Q: What does HSE06 give for the C_N-P_Si associate in beta-N4Si3 (charge +1, spin 1/2, on the N site with 3 Si at a mean 1.73 Å, about Cs symmetry, nucleus: Si with 4 N at 1.73 to 1.75 Å, 3.4 Å from the atom with the most spin, mean of 2 alike) (remark: the isotropic part lacks core polarization)?
A: The smallest-magnitude principal value of the ²⁹Si hyperfine tensor is 1.38 MHz, the ²⁹Si hyperfine parameter A2 (principal values ordered by magnitude) is 2.76 MHz and the ²⁹Si principal hyperfine coupling constant of largest magnitude is 2.87 MHz.